With GFN1-xTB (tight binding), we obtain for SnGe3 in P3m1 (-2% uniaxial strain along [11-20]) a strain energy per atom of 2.353 meV atom⁻¹ and a σ (uniaxial, tension positive) of -1.422 GPa.

With PBEsol, we obtain for ZnCuNiSc in No. 216 an E_f of -0.3 eV/atom.

With MS2, we obtain for Cu2SiSe3 in No. 36 (remark: doubtful: it includes the strain energy of another functional's geometry) an E_f of -0.2 eV/atom.

Calculations on AlIn4As3Sb2 in No. 160 (biaxial ε∥ = +1.5%, (0001) plane) with PBEsol yield a lowest q = 0 optical phonon frequency ν_opt (minus sign if imaginary) of 27.19 cm-1.